First-principles data

According to PBEsol, SrSn (space group Cmcm) has a DOS within ~0.2 eV of E_F of 0.498 states/eV per atom, a G_VRH of 22.67 GPa, a Hill-averaged Young's modulus of 56.26 GPa, a Voigt-Reuss-Hill Poisson ratio ν_VRH of 0.241, a longitudinal wave velocity of the polycrystalline aggregate of 3.614 km s⁻¹ and a v_t (polycrystal) of 2.111 km s⁻¹.

According to PBEsol, NaCl-type lanthanum monotelluride has a DOS within ~0.2 eV of E_F of 0.679 states/eV per atom, an avg. Fermi velocity v_F of 6.550 10⁵ m/s, a G_VRH of 23.19 GPa, a Hill-averaged Young's modulus of 61.90 GPa, an elastic stiffness coefficient c11 of 161.3 GPa and an elastic stiffness coefficient c12 of 12.97 GPa.

According to optB88-vdW, TaNbB2 (space group P4/mmm) has a DOS within ~0.2 eV of E_F of 0.204 states/eV per atom and an avg. Fermi velocity v_F of 5.352 10⁵ m/s.

According to PBEsol, VTaN₂ (space group P-6m2, #187) has a DOS within ~0.2 eV of E_F of 0.092 states/eV per atom, a G_VRH of 253.8 GPa, a Hill-averaged Young's modulus of 613.6 GPa, an elastic stiffness coefficient c11 of 644.8 GPa, an elastic stiffness coefficient c12 of 200.8 GPa and an elastic stiffness coefficient c13 of 150.5 GPa.